Simulation summary

| formula | symmetry | case | method | E_vac − E_VBM [eV] |
|---|---|---|---|---|
| Ba2LaNbO6 | C2/m | (11-1) surface, ending in O over 2 Ba, from the bulk band edges | DFT-r2SCAN | 4.03 |
| NiSi64 | P-43m | (110) slab, top layer 16 Si, then 16 Si and 16 Si, from the bulk band edges | DFT-r2SCAN | 5.29 |